{"compound": "the gas-phase abstraction RhCl3 + CH3 → RhCl2 + CH3Cl", "method": "CCSD(T)//ωB97X-D3(BJ)", "remark": "the same calculation in ωB97M-V missed its lab check on activation energies; a ground state's spin is unsure; its basis overbinds saddles with such heavy atoms, so the barrier is probably too low", "transition-state enthalpy at 298 K (relative to the separated reactants, doublet path, step 1 of 2) [kJ/mol]": -78.8}
{"compound": "WO2Cl2 + AlH3 → WH(O)2Cl + AlH2Cl (gas-phase ligand exchange)", "method": "ωB97M-V//ωB97X-D3(BJ)", "remark": "not checked against measurements", "transition-state enthalpy at 298 K (relative to the separated reactants, singlet path, step 2 of 2) [kJ/mol]": -81.1}
{"compound": "the gas-phase addition MoO2Br2 + HCHO → Mo(HCOO)(OH)Br2", "method": "PBE0-D3(BJ)//ωB97X-D3(BJ)", "remark": "not checked against measurements", "transition-state enthalpy at 298 K (relative to the separated reactants, triplet path, step 2 of 2) [kJ/mol]": 202.7}
{"compound": "gas-phase protolysis Pt(MeCp)(CH3)3 + HI → Pt(MeCp)(CH3)2I + CH4", "method": "r2SCAN-D4//ωB97X-D3(BJ)", "remark": "the same calculation in ωB97M-V missed its lab check on activation energies", "transition-state enthalpy at 298 K (relative to the separated reactants, singlet path, step 2 of 2) [kJ/mol]": 61.9}
{"compound": "the gas-phase reaction Hf(MeCp)2(CH3)2 + HOSiH2OSiH2OH → Hf(OSiH2OSiH2OH)(MeCp)(CH3)2 + MeCpH", "system": "path: direct proton transfer from the second OH; second reactant: a molecular model of a pair of neighbouring silanols; surface modeled: silica; MeCpH: 1-methylcyclopentadiene", "method": "PBE0-D3(BJ)//ωB97X-D3(BJ)", "remark": "not checked against measurements; part of the path wasn't followed, so the barrier may be higher", "transition-state enthalpy at 298 K (relative to the separated reactants, singlet path, step 1 of 2) [kJ/mol]": 69.5}
{"compound": "gas-phase silylation Ir(C2H4)2Cp + SiH4 → Ir(C2H4)2(SiH3) + CpH", "method": "r2SCAN-D4//ωB97X-D3(BJ)", "remark": "not checked against measurements", "transition-state enthalpy at 298 K (relative to the separated reactants, singlet path, step 2 of 2) [kJ/mol]": 86.1}
{"compound": "gas-phase reaction Al(CH3CH(CH3)O)(CH3)2 + SiH(OSiH3)3 → Al(Si(OSiH3)3)(CH3)2 + CH3CH(CH3)OH", "system": "second reactant: a molecular model of a hydride; surface modeled: silica", "method": "PW6B95-D3(BJ)//ωB97X-D3(BJ)", "remark": "not checked against measurements; another of the model's groups binds in the highest saddle, which may lie too low", "transition-state enthalpy at 298 K (relative to the separated reactants, singlet path, step 1 of 2) [kJ/mol]": 66.9}